Simulation summary

crystal  functional  remark  thermochemical threshold energy at 0 K [eV]
WF$_{3}$⁺ formation from gas-phase WHF$_{3}$ (e⁻ + WHF$_{3}$ → WF$_{3}$⁺ + H + 2e⁻)  r2SCAN-D4//ωB97X-D3(BJ)  not checked against measurements; a ground state's spin is unsure  11.13
the gas-phase dissociative ionization e⁻ + ZrCp(OH) → Zr(OH)⁺ + Cp + 2 e⁻  ωB97M-V//ωB97X-D3(BJ)  not checked against measurements  10.69
Cl⁻ formation from gaseous CuCl(CO) by electron-induced ion-pair dissociation, leaving Cu(CO)⁺  PBE0-D3(BJ)//ωB97X-D3(BJ)  not checked against measurements  8.13
reaction CuCl(OH$_{2}$)(g) + e⁻ → CuCl⁻(g) + H$_{2}$O(g)  ωB97M-V//ωB97X-D3(BJ)  not checked against measurements  -0.13